First-principles data

LAK predicts that Co4MgY (space group F-43m, #216) (remark: doubtful: it includes the strain energy of another functional's geometry) has a ΔH_f of -0.05 eV per atom. HLE17 predicts that As4Co3RhS4 (space group R3, #146) has an electron band mass of 2.19 m₀. DFT-HSE06 predicts that a Co3Mn(100) slab (space group I4/mmm, #139) (film 6.9 angstroms in thickness) has a D(E) averaged from about 0.2 eV below to about 0.2 eV above E_F of 0.191 states/eV per atom, a spin polarization P close to the Fermi level of -0.12 % and a maximum local spin moment of 4.123 μB. DFT-r2SCAN predicts that a neutral Ca vacancy (site 1 of 4) in Ca6RhPt (space group Amm2) (24-atom cell) has a maximum host-atom displacement of 0.327 Å.